Simulation summary

r2SCAN+rVV10 gives C₁₂H₈CoN₁₀ (C2/m) an electron effective mass at 16° from [101̄] of 5.0 m_0, an electron effective mass at 34° from the normal to the ab plane of 8.8 m_0 and a me* along b of 34 m_0.